DFT results

[PBE+D4] 6H-zinc sulfide (remark: doubtful: it includes the strain energy of another functional's geometry): formation energy per atom = -0.9 eV/atom [lab value: ZnS (sphalerite, F-43m): formation enthalpy = -206 kJ/mol (298 K)]
[DFT (LDA)] zinc tin arsenide in P3m1, No. 156: formation energy per atom = -0.1 eV/atom [lab value: ZnSnAs2 (I-42d): formation enthalpy = -58.6 kJ/mol, or -0.152 eV/atom]
[DFT-PBEsol] HfNiGeSi in P21/m: formation energy per atom = -0.5 eV/atom
[r²SCAN+D3(BJ)] WMoS2Te2 in Cm, No. 8: formation energy per atom = -0.6 eV/atom